Calculated properties

compound; space group; case; theory; remark; workfunction [eV]
YScMn2CSi2 (010) surface; Cm; 7.4 Å thick; PBEsol; -; 3.98
InGa3; I4/mmm; (100) surface, 4.1 Å film; HSE06; doubtful; 4.02
V3Ru4Zn; R-3m; (11-20) surface, 4.2 Å film; PBEsol; -; 4.81
Sr3In2Sn2 (010) surface; Immm; 9.8 Å thick; PBEsol; -; 3.25
SrNi2Si; Pmmn; (100) surface, 7.9 Å film; PBEsol; -; 3.42
Ba3Ga2; -; (110)-oriented slab, roughly 12 Å in thickness, outermost Ba sites occupied by Eu; HSE06; -; 2.38
CaIrGaSn (110) surface; Cmc21; 11.8 Å thick; PBEsol; -; 4.43
Y6BSe3S2 (010) surface; C2/m; 17.6 Å thick; HISS; -; 2.29
Y3PdZn2 (110) surface; P4/mmm; 5.0 Å thick; r2SCAN+SOC; -; 3.21
SrRu2GeAs (100) surface; I4mm; 6.3 Å thick; PBEsol; -; 4.03
La6IrSn2; P-62m; (10-10) surface, 14.7 Å film; PBEsol; -; 2.67
Ti3Pt3Ge2Si (100) surface; Imm2; 6.2 Å thick; WC; -; 3.98
CaAs2 (001) surface; Pnma; 20.7 Å thick; HISS; -; 3.46
Sc4HfAl2 (0001) surface; R-3m; 14.5 Å thick; r2SCAN; -; 2.90
Sr2Ni3; -; (100)-oriented slab, roughly 8 Å in thickness, outermost Sr sites occupied by Eu; PBEsol; -; 3.12
Ta2NbW3 (010) surface; Cmmm; 6.8 Å thick; HSE12; -; 4.92
ZrRhGa (10-10) surface; P-62m; 18.7 Å thick; HSE06; -; 4.03
NiCu (10-11) surface; R-3m; 8.5 Å thick; HSE06; doubtful; 4.25
Ca3Cu2Al7 (100) surface; C2/m; 9.0 Å thick; r2SCAN; -; 3.53
CaPd4In2; -; (100)-oriented slab, about 12 Å thick, orientation given in the ordered crystal's axes, with magnesium in place of the outermost calcium; HSE06; -; 4.16
Sn4SSe7; -; Bi substituting for Se (site 7 of 7) in a sheet, 1 in 21; SCAN+rVV10; doubtful; 5.81
Pd2Sn (10-10) surface; P-62m; 6.4 Å thick; BEEF-vdW; -; 4.74
Cs2TcBr6; Fm-3m; (110) surface, 11.1 Å film; optB88-vdW; -; 5.57
PdAu2Al6; Immm; (001) surface, 6.3 Å film; MS0; -; 4.60